DFT results

Calculations on PdNi6Si4 [P3m1] (on the lattice of PdNi6Ge4) with r2SCAN meta-GGA yield a nearest-neighbor distance averaged over all atoms of 2.360 angstrom and an average distance from the Si site to the atoms in its nearest-neighbour shell of 2.516 angstrom.